Computed values

cubic Y₃CdN (space group Pm3̄m) | r²SCAN+rVV10 | average volume per atom: 22.2 Å^3/atom
cubic AgI (space group Fm3̄m), temperature: 300, carriers: holes, doping: 19 | r²SCAN | high-frequency dielectric constant used as input to AMSET: 6.6